Simulation summary

1. BiCu2GdO2Se2 (P4mm): DFT-r2SCAN 5d orbital population per Gd atom (occupied states) 1.3, barycentre of the filled part of the Gd 5d band referenced to the valence band edge Ev -4.34 eV, 4f orbital population per Gd atom (occupied states) 7.1, barycentre of the filled part of the Gd 4f band referenced to the valence band edge Ev -4.91 eV, 6s orbital population per Bi atom (occupied states) 1.8, barycentre of the filled part of the Bi 6s band referenced to the valence band edge Ev -10.02 eV